rev-vdW-DF2//r2SCAN+rVV10 gives the reaction NMe2* → MeN=CH2* + H* (ligand's decomposition on a metal; following HNMe2 → NMe2* + H) on bare Pt(111) (1.07 nm² cell) (remark: its electronic state is in doubt) a barrier height of 0.13 eV and an energy barrier of the reverse step of 0.64 eV.
r2SCAN+rVV10 with HSE06 band edges predicts that Br at the Te position (Br_Te) in monoclinic BiSbTe3 (space group P2/m, monoclinic) (ordered alloy, 1e Wyckoff site, mixed Sb2Bi4 coordination shell, average bond length 3.23 Å) (remark: a further charge may be stable; this method missed its lab check) has a most positive thermodynamically stable charge state of 1 e and a lowest thermodynamically stable charge state of 0.00 e.
HSE06 predicts that the vacancy-Mg pair (Va_O–Mg_In) in bixbyite indium sesquioxide (In site with 6 O ligands, mean bond length 2.19 Å, net spin moment 1 μB when the charge is +2 and 0 μB when it is +1, metastable geometry at charge +1) (remark: the host also self-traps holes; from an extrapolated curve; such barriers missed their lab check, and real ones can be far lower) has a hole capture barrier from Marcus theory (initial charge state +1) of 0.19 eV.
RPBE gives vacancy-trapped helium in cubic cobalt metal (space group Fm-3m, cubic) (FM state, He 12-fold coordinated to Co) a q_Bader(He) of -0.11 e, a Bader atomic volume of helium of 5.2 Å^3, a He magnetic moment of 0.01 μ_B and a defect-induced change in the total magnetic moment of -1.7 μ_B.
r²SCAN predicts that Ta on Mo's site in MoP (space group P-6m2) (rich limits set by the pure elements or spontaneous vacancies, ignoring other compounds) (remark: not checked against measurements) has a dissolution energy of Ta from bulk Ta (Mo-rich) of -0.36 eV and a dissolution energy of Ta from bulk Ta (P-rich) of -1.77 eV.
r2SCAN with semicore states predicts that a Ga atom (bonded to 5 O at 1.83 to 2.12 Å) in amorphous In-Ga oxide (In:Ga = 1:5) (defect-free, quenched sample 3) (remark: such values missed their lab check; a learned potential made the glass) has a ⁷¹Ga quadrupolar coupling constant C_Q of -25.5 MHz.
HSE06 on r2SCAN+rVV10 geometries predicts that a bilayer of GaSe-type Ga2SeTe (Se-Ga-Ga-Te from the bottom) in AbbA BccB stacking (stacking order: bottom → top, anions: uppercase) (remark: not checked against measurements) has a Γ-point valence band edge referenced to the upper vacuum level of -5.280 eV, a VBM weight on layer 1 from the bottom of 100 %, a VBM weight on layer 2 from the bottom of 0.00 %, a Γ-point CB edge position vs. top vacuum level of -3.549 eV, a layer-resolved CBM weight (layer 1, numbered bottom to top) of 19 % and a layer-resolved CBM weight (layer 2, numbered bottom to top) of 81 %.
RPBE//rev-vdW-DF2 gives the reaction SiCl4* → SiCl3* + Cl* on Si-terminated NbSi2(10-12) precovered with 16.3 F per nm² (1.53 nm² cell) (remark: the layer has a lower arrangement that the search missed; the barrier may be too high, as the path starts above the reactants' lowest state; the surface itself rearranges; counts from the reactant's rearranged layer; the top may be too high, as its layer is in a higher form than the reactant's; may include a further rebuilding of the surface) a transition-state energy relative to the gas-phase reactant of 4.70 eV and an E_TS(covered) − E_TS(clean), both relative to the gas phase of 3.72 eV.
r²SCAN predicts that P_Al substitutional defect at the coincidence-site interface of RuAl(110) and TiN(111) with N termination of TiN (solute replacing the most compressed Al atom, one per 1.64 nm², 13:21 surface-cell coincidence, 11.3° rotation, strain on TiN 1.7% and -1.2%) (remark: not checked against measurements; an idealized interface, with no sites tried inside the TiN) has an E_seg vs. substitutional solute in bulk RuAl (E_seg < 0: segregation favored) of 0.89 eV.
r2SCAN+rVV10 gives the reaction GaH(g) → GaH* (adsorption of a growth species) on clean (2×2)-reconstructed InN(0001) with indium adatoms (surface cell area 1.30 nm²) (remark: not checked against measurements) an E_ad (< 0 for a bound adsorbate) of -2.80 eV.
rev-vdW-DF2 predicts that TiCpCl3 adsorbed on Al-terminated γ-TiAl(110) precovered with 7.3 Cl per nm² (1.37 nm² cell) (remark: the surface itself rearranges; the layer rearranges into a lower form than its reference; the search may have missed a lower arrangement of the layer; may include a further rebuilding of the surface; the layer is metastable) has a nearest-neighbour Cl_ads–Al_surf distance of 2.44 Å, a longest intra-adsorbate Ti-C bond length of 2.36 Å, a d(C–C) in the adsorbate of 1.42 Å and a longest intra-adsorbate Ti-Cl bond length of 2.34 Å.
r²SCAN predicts that rock salt AlN with Be on 18.8% of the cation sites and compensating vacancies on 6.25% of the N sites (stress-free, one quasi-random Al39Be9N45 cell) (remark: the same calculation in r2SCAN+rVV10 missed its lab check) has a relative energy with respect to the wurtzite phase of 336.7 meV per formula unit.